Computed values

Within r2SCAN, B on As's site in zinc-blende GaAs (space group F-43m) (charge -2) (remark: such values missed their lab check; one k-point can split like atoms by about 0.3 eV) is found to have an initial-state As 3d core-level shift (CLS) in binding energy vs. pristine bulk, mean over 12 atoms 3.9 Å from the defect centre of -0.55 eV.